Si-terminated Mo5Si3(110) slab with adsorbed cyclo[CCHCHCHCHCH] / rev-vdW-DF2 / minimum adsorbate–surface C–Mo distance: 2.27 Å / longest carbon-carbon bond length in the adsorbate: 1.43 Å
HfCp(NMe2)3 adsorbed on bare β-Mo2N(001), 0.69 intact molecules per nm² / r2SCAN+rVV10 (remark: partly dissociated, with a bond stretched by over 18%; the surface is metastable, as it has a lower form) / shortest C-Mo bond length between adsorbate and surface: 2.22 Å / shortest Hf-N bond length between adsorbate and surface: 2.31 Å / shortest H-Mo bond length between adsorbate and surface: 2.03 Å / largest Δd(Hf-C) on adsorption: 1.559 Å / largest Δd(Hf-N) on adsorption: 0.137 Å